Computed values

Crystal, Space group, Method, Volume [Å³ per atom]
TlGaSTe, Fmmm, DFT (PBEsol), 24.7